r2SCAN+rVV10 predicts that AlSe3Ti (P6_3/mmc) has a ΔHf of -1.09 eV per atom.
r2SCAN predicts that Ba5C2F2 (Cm) has a ΔHf of -1.42 eV per atom.
r2SCAN+rVV10 gives CHfO4 (P-1) a ΔHf of -2.56 eV per atom.
r2SCAN+U gives CoCrO5Zr (P-1) a ΔHf of -2.50 eV per atom.
r2SCAN gives MgBe3O4 (P21) a ΔHf of -2.92 eV per atom.
r2SCAN gives AlFeGaN4Sc (I4/mmm) a ΔHf of -0.82 eV per atom.
r2SCAN predicts that NaBe3AlC2H2 (P6_3mc) has a ΔHf of -0.19 eV per atom.
r2SCAN+rVV10 predicts that ZnRh2SiS6 (P21/c) has a ΔHf of -0.67 eV per atom.
PBEsol gives B20 CrGe (P213) a ΔHf of -0.05 eV per atom.
r2SCAN+rVV10 gives Ag2InSbO6 (C2/c) a ΔHf of -1.07 eV per atom.
r2SCAN+rVV10 gives Fe2Re4O16(S2)·12H2O (P-1) a ΔHf of -1.24 eV per atom.
r2SCAN gives CaI4Li4Se (P3m1) a ΔHf of -1.53 eV per atom.
r2SCAN predicts that Ir4B (R-3m) has a ΔHf of 0.06 eV per atom.
r2SCAN gives GaSnV2 (P-6m2) a ΔHf of -0.05 eV per atom.
r2SCAN+rVV10 gives ordered Ba0.5Sr0.5AgBi (Pnnm) a ΔHf of -0.74 eV per atom.
r2SCAN+rVV10 predicts that RuSe6Sn2 (Pm) has a ΔHf of -0.44 eV per atom.